DFT results

Crystal & Symmetry & Method & Result \\
\hline
Au1 Br6 Ce1 & C2/m, #12 & r2SCAN+rVV10 & effective mass of electrons 3.40 m_0 \\
Bi2 Ga12 O27 Sr6 & R3, #146 & DFT-r2SCAN & effective mass of electrons in the (001) plane 5.0 m_0; c-axis electron effective mass 0.59 m_0 \\
Au1 Eu2 In4 Pd1 & Amm2, #38 & DFT-r2SCAN & total DOS at the Fermi energy calculated with SOC 0.84 per eV per atom \\
Cl5 K3 Mg1 & I4/mcm, #140 & r2SCAN+rVV10 & ⟨q_Bader⟩(K) 0.87 e; ⟨q_Bader⟩(Mg) 1.71 e; ⟨q_Bader⟩(Cl) -0.86 e \\